DFT results

a CoSi₂(110)/Pca2_1-Hf₀.₅Zr₀.₅O₂(001)/CoSi₂(110) heterostructure under short-circuit boundary conditions (single-domain ordered alloy with 8 cation layers, abrupt contacts to fluorite-type CoSi₂ strained to the film's lattice, zero of polarization at cubic fluorite) was studied in PBEsol on r2SCAN+rVV10 geometries (remark: not checked against measurements), where its normal component of the electric field within the film (negative if directed against the polarisation) equals 2.3 MV/cm. Within PBEsol on r2SCAN+rVV10 geometries, (0001)-oriented wurtzite Al₀.₆₇Sc₀.₃₃N between short-circuited titanium-terminated TiN(111) electrodes (8 cation monolayers, minority cation in zigzag chains, rock-salt TiN adapted to the film's in-plane lattice, sharp single-domain model, top contact with its interfacial metal plane replaced by Ta, polarization pointing from the bottom interface toward the top) (remark: not checked against measurements; the electrode is strained by up to 5.6%) is found to have a normal component of the electric field within the film (negative if directed against the polarisation) of 4.7 MV/cm. (0001)-oriented wurtzite Al₀.₈₆Sc₀.₁₄N between short-circuited nitrogen-terminated TaN(111) electrodes (8-cation-layer film, minority cations ordered in zigzag chains, NaCl-type TaN electrodes strained to the film's lattice, monodomain, sharp interfaces) was studied in PBEsol on r2SCAN+rVV10 geometries (remark: not checked against measurements; an electrode reconstructed), where its normal component of the electric field within the film (negative if directed against the polarisation) equals -0.4 MV/cm. a shorted capacitor of tetragonal (P4mm) PbTiO₃ (001) on SrO-ended SrRuO₃(001) and under Au(001) (17 cation planes, TiO₂-terminated, cubic perovskite SrRuO₃ and fcc Au electrodes strained to the film, abrupt single-domain model, P down after spontaneous switching from P up) was studied in TASK on r2SCAN+rVV10 geometries (remark: not checked against measurements; the top electrode is strained by up to 5.7%; sensitive to the k-mesh; carriers spilled into the film in r2SCAN+rVV10, so barriers and fields reflect a pinned band edge, not the interface), where its normal component of the electric field within the film (negative if directed against the polarisation) equals -4.5 MV/cm. a short-circuited Rh(110)/HfO₂(100)/Rh(110) capacitor with a tetragonal (P42/nmc) film (8 cation planes, same lattice as the polar phase, pseudocubic indices, fourfold axis parallel to the film plane along the polar phase's long axis, fcc Rh electrodes strained onto the film, abrupt monodomain) was studied in PBEsol on r2SCAN+rVV10 geometries (remark: not checked against measurements), where its abs(Ez) in the film equals 0.9 MV/cm. monoclinic P21/c Hf₀.₅Zr₀.₅O₂ (001) sandwiched between N-terminated TiN(111) electrodes under short-circuit conditions (8 cation planes thick, ordered alloy, clamped to the polar phase's lattice, twofold axis a along the polar phase's long axis, rock-salt TiN strained to fit the film, abrupt single-domain model) was studied in RPBE on r2SCAN+rVV10 geometries (remark: not checked against measurements; an electrode reconstructed), where its abs(Ez) in the film equals 0.6 MV/cm. the Ru(0001)/w-AlN(0001)/Ru(0001) junction in short circuit (8 cation planes thick, hcp Ru strained to fit the film, abrupt single-domain model, with 1/3 N added for each outermost cation at its top interface, polarized toward the top interface) was studied in LDA on r2SCAN+rVV10 geometries (remark: not checked against measurements), where its normal component of the electric field within the film (negative if directed against the polarisation) equals -0.5 MV/cm. (0001)-oriented wurtzite Al₀.₈₆B₀.₁₄N between short-circuited (110)-oriented WSi₂ electrodes (8 cation planes thick, ordered alloy with zigzag chains of the rarer cation, tetragonal WSi2 strained to fit the film, single domain) was studied in LDA on r2SCAN+rVV10 geometries (remark: not checked against measurements; an interface reacted), where its normal component of the electric field within the film (negative if directed against the polarisation) equals -2.8 MV/cm. a RuAl(110)/Pca2_1-Hf₀.₅Zr₀.₅O₂(001)/RuAl(110) heterostructure under short-circuit boundary conditions (8 cation planes thick, ordered alloy, CsCl-type RuAl strained to fit the film, abrupt single-domain model, polarization counted from cubic fluorite, with 1/2 O removed and 1/2 N added for each outermost cation at its top interface, polarized toward the top interface) was studied in TASK on r2SCAN+rVV10 geometries (remark: not checked against measurements), where its normal component of the electric field within the film (negative if directed against the polarisation) equals 0.3 MV/cm. a shorted FeCAP made of (001)-oriented Pca21 Hf₀.₅Zr₀.₅O₂ and (111)-oriented, tantalum-terminated TaN electrodes (8 cation planes thick, ordered alloy, rock-salt TaN strained to fit the film, abrupt single-domain model, polarization counted from cubic fluorite, with 1/2 O removed and 1/2 N added for each outermost cation at its top interface, polarized toward the top interface) was studied in r2SCAN+rVV10 (remark: not checked against measurements; an electrode reconstructed; a band edge is near the Fermi level in r2SCAN+rVV10, so carriers may spill into the film), where its normal component of the electric field within the film (negative if directed against the polarisation) equals -4.4 MV/cm. Within r2SCAN+rVV10, the short-circuited Ru(0001)/Pca2_1-Hf₀.₅Zr₀.₅O₂(111)/Ru(0001) heterostructure (6 cation planes thick, ordered alloy, hcp Ru strained to fit the film, single domain, polarization counted from cubic fluorite, with Ga in place of all the outermost cations and 1/2 O removed for each outermost cation at its top interface, polarized toward the top interface) (remark: not checked against measurements; an interface reacted) is found to have a normal component of the electric field within the film (negative if directed against the polarisation) of 5.9 MV/cm. the short-circuited Mo(110)/Pca2_1-ZrO₂(001)/Mo(110) heterostructure (8 cation planes thick, bcc Mo strained to fit the film, abrupt single-domain model, polarization counted from cubic fluorite, with 1/2 O removed and 1/2 F added for each outermost cation at its top interface, polarized away from the top interface) was studied in r2SCAN+rVV10 (remark: not checked against measurements), where its normal component of the electric field within the film (negative if directed against the polarisation) equals 0.2 MV/cm.